Simulation summary

Mg$_3$Pt (No. 185) by r²SCAN → interband imaginary permittivity ε″ at 3 eV 6.2, interband imaginary permittivity ε″ at 5 eV 3.5
Zn$_2$InGa (No. 63) by r²SCAN → worst-axis ρ$_{0λ}$ 11.3 ×10⁻¹⁶ Ω m²